r2SCAN gives Sn<sub>2</sub>Y<sub>2</sub>Ca in P4/mbm, no. 127 a 11 component of the elastic stiffness tensor in Voigt notation of 103 GPa, a 12 component of the elastic stiffness tensor in Voigt notation of 42.2 GPa, a 13 component of the elastic stiffness tensor in Voigt notation of 34.4 GPa, a 33 component of the elastic stiffness tensor in Voigt notation of 97.2 GPa, a 44 component of the elastic stiffness tensor in Voigt notation of 46.2 GPa and a 66 component of the elastic stiffness tensor in Voigt notation of 45.4 GPa.
r2SCAN+rVV10 predicts that ZnGeF<sub>4</sub> in C2/c, no. 15 has a magnitude of the Ge quadrupole coupling constant of 44.9 MHz and a maximum germanium nuclear quadrupole resonance (NQR) frequency of 6.96 MHz.
r2SCAN predicts that Sn<sub>2</sub>LaGe in P4/mmm, no. 123 has a PDOS(E<sub>F</sub>) of lanthanum 5d orbitals per eV per atom of La of 0.40, a PDOS(E<sub>F</sub>) of lanthanum 4f orbitals per eV per atom of La of 0.21, a PDOS(E<sub>F</sub>) of tin 5s orbitals per eV per atom of Sn of 0.076, a PDOS(E<sub>F</sub>) of tin 5p orbitals per eV per atom of Sn of 0.43, a PDOS(E<sub>F</sub>) of germanium 4s orbitals per eV per atom of Ge of 0.067 and a PDOS(E<sub>F</sub>) of germanium 4p orbitals per eV per atom of Ge of 0.51.
r2SCAN predicts that AgCoHf<sub>4</sub> in P4/mmm, no. 123 has a resistivity–mean free path product along the worst axis of 107 ×10⁻¹⁶ Ω m².